At the hybrid DFT (HSE06) level, a neutral Pt-on-Ge antisite (site 2 of 3) in Ba2Pt3CuGe4 [P-4m2] (30-atom cell) shows a mean density of states in a window of roughly ±0.4 eV centred on E_F of 0.444 states/eV per atom. According to hybrid DFT (HSE06), 1T-PtSe₂ [P3̄m1, no. 164] has a mean density of states in a window of roughly ±0.4 eV centred on E_F of 0.096 states/eV per atom. According to hybrid DFT (HSE06), a (110) slab of RuWTi₂ [P4/mmm, no. 123] (thickness t = 8.7 Å) has a calculated band gap of 0.00 eV. At the DFT (LDA) level, a two-dimensional (2D) nanosheet of CoSbS₃ [C2/m, no. 12] (N = 2 layers) shows an ionization potential of 5.31 eV. According to DFT (LDA), a (110) slab of In₃As₂Sb [Cmc2₁, no. 36] (thickness t = 8.6 Å) has a calculated lowest direct bandgap of 1.015 eV. According to PET-MAD-S 1.6 (machine-learned potential), MgYCu [P-62m] has a volume of 21.3 Å^3/atom. According to DFT-PBEsol, an Au substitutional on Ag (AuAg) in AgPd₂Se₄ [I4₁/amd, no. 141] (1 of 4 replaced) has a cell length a of 7.533 Å, a length of lattice vector c of 10.62 Å, an average distance from the dopant site to its 4 nearest neighbors of 2.555 Å and a volume change per atom of -0.079 %. According to DFT (r2SCAN), a (112̄0) slab of InNi₂CoSb [P6̄m2, no. 187] (thickness t = 6.2 Å) has a surface formation energy of 1.25 J m-2. At the hybrid DFT (HSE06) level, a Sn substitutional on Si (SnSi) in Al₃MnSc₃Si₂ [P31m, no. 157] (1 of 6 replaced) (remark: not the ground state) shows a mean density of states in a window of roughly ±0.4 eV centred on E_F of 0.404 states/eV per atom, an electron spin polarization in an energy window around E_F of -15.04 %, a M_tot per cell of 9.079 Bohr magnetons and a maximum local spin moment of 3.620 Bohr magnetons. According to EAM (force field), Co₄WTi₅ [P4/mmm, no. 123] has a frequency of the lowest Γ-point optical mode (negative values denote imaginary frequencies) of 67.87 cm⁻¹. According to DFT-PBEsol, NaLiMg4In2Se8 [Pm] has a median of the optical transition energies of 5.355 eV and a formation energy referenced to the Ama2 phases of NaMg₂InSe₄ and LiMg₂InSe₄ of 4.226 meV per atom. According to DFT (r2SCAN), the (010) surface of Pt3S2Se2Te2 [Cm] (5.8 Å film) (remark: doubtful: it includes the strain energy of another functional's geometry) has a surface formation energy of 0.86 J m-2.